Simulation summary

| Crystal | Symmetry | Case | measured | Method | Remark | Electron affinity [eV] |
|---|---|---|---|---|---|---|
| polar orthorhombic zirconium oxide | - | (100) face, t<sub>film</sub> = 5.3 Å | ZrO2 (phase not stated): electron affinity 2.07 eV | rSCAN | doubtful: a label or description may not fit the structure that was computed | 3.5 |
| rhombohedral GeSb<sub>2</sub>Te<sub>4</sub> (GST124) | R3m, No. 160 | 2D sheet, 2 layers thick | - | LAK | doubtful | 5.1 |
| monoclinic ordered InP<sub>0.5</sub>As<sub>0.25</sub>Sb<sub>0.25</sub> | Cm, No. 8 | (010) face, t<sub>film</sub> = 8.6 Å | - | PBE | - | 3.7 |
| cubic aluminum arsenide | - | (110) face, t<sub>film</sub> = 10.1 Å | AlAs (F-43m): electron affinity 3.5 eV (300 K) | PBEsol | - | 4.7 |